DFT results

HSE06 on r2SCAN geometries gives an In atom (bonded to 5 O at 2.03 to 2.23 Å) in amorphous indium zinc oxide with an atomic In:Zn ratio of 2:1 (defect-free, melt-quenched sample 5) (remark: such values missed their lab check, which had only other elements; a learned potential made the glass) a ¹¹⁵In nuclear quadrupole coupling constant (C_Q) of -238 MHz.
LAK on r2SCAN geometries gives an In atom (bonded to 5 O; to 6 O without the defect; 4.00 Å from the defect) at interstitial H (charge -1; as a hydroxyl; nearest metals Zn at 2.2 Å, In at 2.4 Å, In at 2.5 Å, In at 2.7 Å and In at 3.1 Å) in amorphous indium zinc oxide with an atomic In:Zn ratio of 5:1 (remark: such values missed their lab check, which had only other elements; a learned potential made the glass; the structure isn't a minimum in HSE06; it may ionize in a larger cell; metals trap two of the electrons, and in HSE06 such forms are almost never as stable as charge +1; includes a lasting rearrangement of the glass) a ¹¹⁵In nuclear quadrupole coupling constant (C_Q) of 118 MHz.